Relaxed structures from a DFT study of Ti on Hf's site next to a vacancy of Hf in HfSiO4 (I41/amd)

They can include metastable forms and reference structures, such as a clean host or a free molecule. Learned potentials proposed many of the starting structures, and made any amorphous part.

A periodic cell (Hf28O120Si30Ti, charge -2), relaxed in r2SCAN:
179
Lattice="9.8719 3.2906 8.956 3.2906 -9.8719 -8.956 -3.2906 9.8719 -8.956" pbc="T T T"
O 0.556 1.074 -15.976
Si 0.064 -0.149 -14.891
O 1.236 -3.387 -14.462
O 1.232 -0.07 -13.759
Hf 3.301 0.007 -13.381
Si 0.024 3.267 -13.449
O 3.301 -2.075 -13.017
O 3.319 2.087 -12.968
O -0.03 4.495 -12.38
O 0.052 2.077 -12.34
Si 3.289 -3.288 -11.941
Hf 0.007 0.005 -11.93
Si 3.346 3.312 -11.907
O -2.082 6.55 -11.554
O 2.078 0.002 -11.486
O 4.508 -0.011 -11.503
O 2.062 -3.254 -10.875
O 4.502 -3.266 -10.863
O 2.093 3.328 -10.867
O 4.544 3.311 -10.824
Si 3.279 -6.57 -10.428
Si 3.298 0.011 -10.427
Hf 0.015 3.304 -10.448
Hf 6.76 3.292 -10.37
O 6.588 -1.236 -10.034
O 0.003 1.216 -10.021
O 6.587 1.189 -10.047
O 0 5.402 -10.043
O 3.285 -5.284 -9.412
O 3.29 -1.203 -9.357
O 3.281 1.224 -9.36
O 3.282 5.39 -9.361
O 3.263 -7.68 -9.293
Hf 3.275 -3.27 -8.955
Si 6.581 -0.013 -8.964
Hf 3.311 3.302 -8.96
Si -0.01 6.648 -8.985
O 7.725 3.318 -8.552
O 1.173 -3.27 -8.547
O 5.361 -3.3 -8.542
O 1.212 3.296 -8.544
O 5.281 3.268 -8.448
O 5.402 -6.573 -7.876
O 7.769 -0.054 -7.867
O 1.21 -0.008 -7.871
O 5.355 0.006 -7.901
O -1.198 6.58 -7.881
O 1.207 6.639 -7.904
Hf 3.311 -6.593 -7.562
Si 6.578 -3.295 -7.47
Hf 3.296 0.009 -7.462
Si 0.004 3.291 -7.46
Si 6.571 3.285 -7.47
Hf 3.268 6.576 -7.465
O 3.277 -4.518 -7.069
O 3.29 -2.084 -7.046
O 3.251 2.073 -7.03
O 3.247 4.518 -7.029
O 9.804 1.842 -6.769
O 6.599 -4.505 -6.39
O 6.557 -2.087 -6.388
O -0.004 2.071 -6.384
O 6.599 2.077 -6.359
O 0.018 4.506 -6.386
O 6.542 4.504 -6.376
O -0.118 8.689 -6.378
Si 3.291 -3.311 -5.984
Hf 6.606 -0.003 -5.977
Si 3.279 3.293 -5.967
Hf -0.034 6.586 -5.978
Hf 6.587 6.568 -5.975
Hf 6.602 -6.56 -5.948
Hf 0.018 0 -5.927
O 2.105 -0.011 -5.56
O 4.525 0.002 -5.59
O 8.703 6.452 -5.601
O 2.062 6.596 -5.561
O 4.493 6.596 -5.56
O 4.544 -6.564 -5.542
O 8.61 -0.136 -5.498
O 2.075 -3.297 -4.912
O 4.506 -3.322 -4.909
O 8.654 -3.263 -4.902
O 2.076 3.281 -4.878
O 4.502 3.295 -4.901
O 8.687 3.44 -4.945
O 2.064 9.831 -4.879
Hf 6.581 -3.284 -4.478
Si 3.331 -0.007 -4.502
Si 9.858 -0.036 -4.486
Hf -0.002 3.279 -4.457
Hf 6.584 3.293 -4.503
Si 3.278 6.583 -4.482
O 6.624 -5.356 -4.051
O 6.579 5.359 -4.074
O 6.613 7.778 -4.078
O 6.512 -1.221 -4.038
O 0.103 1.206 -4.043
O 6.566 1.215 -4.043
O 0.02 5.363 -4.049
O 9.857 -5.343 -3.43
O 3.374 -1.219 -3.433
O 9.869 -1.217 -3.36
O 3.374 1.203 -3.427
O 9.819 1.208 -3.424
O 3.272 5.362 -3.41
O 3.293 7.791 -3.402
Hf 3.272 -3.29 -2.995
Hf 9.871 -3.307 -2.98
Si 6.526 -0.001 -2.971
Hf 3.278 3.276 -2.983
Si 6.591 6.567 -2.991
Hf 3.303 9.882 -2.983
Si 0.1 -0.005 -2.913
O 5.355 -3.311 -2.573
O 7.785 -3.265 -2.567
O 11.945 -3.278 -2.575
O 1.204 3.301 -2.563
O 5.367 3.296 -2.578
O 7.798 3.284 -2.585
O 5.374 9.85 -2.609
O 1.468 0 -1.993
O 5.312 0.007 -1.873
O 7.743 -0.01 -1.89
O 5.363 6.536 -1.934
O 7.812 6.532 -1.925
Ti 3.259 0.001 -1.661
Si 6.567 -3.283 -1.497
Hf 9.849 -0.003 -1.507
Si 6.581 3.28 -1.507
Hf 3.291 6.565 -1.499
Si 6.58 9.843 -1.494
O 9.848 -4.48 -1.086
O 9.862 -2.057 -1.052
O 3.246 -2.027 -1.137
O 3.261 2.033 -1.134
O 9.855 2.078 -1.076
O 3.298 4.47 -1.084
O 6.571 8.541 -0.515
O 6.545 -2.058 -0.43
O 6.567 2.058 -0.434
O 6.592 4.481 -0.416
O 6.589 10.964 -0.377
Si 9.861 -3.286 0.006
Hf 6.526 0 -0.008
Si 3.299 3.231 -0.025
Si 9.867 3.289 0.011
Hf 6.585 6.565 -0.003
O 3.984 0.005 0.288
O 8.597 0.006 0.425
O 4.498 6.557 0.407
O 8.664 6.575 0.414
O 1.477 0.406 0.991
O 8.636 -3.281 1.076
O 11.064 -3.274 1.095
O 4.519 3.247 1.051
O 8.648 3.277 1.079
Hf 6.572 9.903 1.398
Si 9.834 0.005 1.49
Hf 6.581 3.295 1.5
Si 3.032 0.091 1.584
O 6.487 -1.199 1.873
O 6.481 1.198 1.882
O 6.579 5.354 1.924
O 6.585 7.78 1.87
O 9.86 -1.214 2.56
O 9.85 1.219 2.569
O 3.345 1.243 2.666
Si 6.538 -0.006 2.978
Si 6.581 6.597 2.976
O 5.388 3.298 3.395
O 7.813 3.268 3.416
O 7.785 -0.004 4.013
O 7.796 6.59 4.053
Hf 9.87 0.011 4.48
Si 6.594 3.288 4.497
O 9.98 2.076 4.91
O 6.555 2.044 5.523
O 8.627 3.289 6.864
